With LDA, we obtain for Ba3Hf2O9Zr (P4/mmm) (remark: without LO-TO splitting) a highest-frequency Γ mode without LO–TO splitting of 758 cm⁻¹.